Simulation summary

Compound  Symmetry  System  Functional  Result
InS₄Tl₇  P3m1  -  r²SCAN  mass per unit volume 7.511 g/cm3; nearest-neighbor distance averaged over all atoms 2.835 Å; cell parameter a 8.277 Å; lattice parameter c 6.237 Å; average distance from In to its 3 nearest neighbors 2.756 Å; average distance from Tl to its 3 nearest neighbors 2.949 Å
AlNi₆Zr  P4/mmm  +1.5% biaxial strain in the (110) plane  vdW-DF-cx  N(E) within ~0.2 eV of EF 0.771 states/eV per atom
Ti2V3CN4  P-6m2  -  MS-PBEl  N(E) within ~0.2 eV of EF 0.373 states/eV per atom; spin polarisation near the Fermi level 46.83 %; largest on-site spin moment 0.469 μ_B
CN₅Nb₆  P3̄1m  -  HSE06  N(E) within ~0.4 eV of EF 0.235 states/eV per atom